{"compound": "rock-salt NiO", "system": "double counting: following, bands: pbesol, kelvin: 600", "method": "PBEsol+DMFT at 600 K", "DMFT fractional weight of one magnetic ion species in the states at the poorer gap edge [%]": 76}
{"compound": "Fe2SiO4", "space_group": "I-42d", "method": "PBEsol+DMFT at 600 K", "DMFT fractional weight of one magnetic ion species in the states at the poorer gap edge [%]": 0.00}
{"compound": "Ti2Si2O7", "space_group": "C2/m", "system": "double counting: following, bands: pbesol, kelvin: 600", "method": "PBEsol+DMFT at 600 K", "DMFT fractional weight of one magnetic ion species in the states at the poorer gap edge [%]": 91}
{"compound": "CrVO4-type TiPO4", "space_group": "Cmcm", "system": "double counting: following, bands: pbesol, kelvin: 600", "method": "PBEsol+DMFT at 600 K", "DMFT fractional weight of one magnetic ion species in the states at the poorer gap edge [%]": 92}